Compound & System & Theory & Remark & Atoms-in-molecules (AIM) charge on N in the ground state [e] & Final-state partial charge on N from Bader analysis, including the charge of the core hole [e] & Gain in QTAIM electron population of the adsorbate due to the core hole (exaggerates the charge transfer) \\
\hline
β-Si3N4(0001) surface with 6.0 OH and 6.0 NH groups per nm² & N atom (in C12H33N4Zr; bonded to H, 2 C and Zr; donating an H bond to O) of reacted Zr(NEtMe)4 (turned into C12H33N4Zr (with H from the slab, on O)), surface coverage 0.67 nm⁻² & r²SCAN on r²SCAN+rVV10 geometries & the surface is metastable, as it has a lower form; other products may be lower & -1.21 & -1.22 & 0.08 \\